DFT results

Within r²SCAN+rVV10, monoclinic PuCe2Rb3Te6 (space group C2/m) is found to have an effective mass mn* for electrons 15° away from [101] of 16 m_e and an electron mass parallel to the b-axis of 27 m_e.
Within HSE, rhombohedral ZrH2Po (space group R3m) is found to have a calculated lowest direct bandgap of 1.03 eV, a calculated band-gap energy (incl. SOC) of 0.18 eV and a calculated smallest direct gap including spin–orbit coupling (SOC) of 0.58 eV.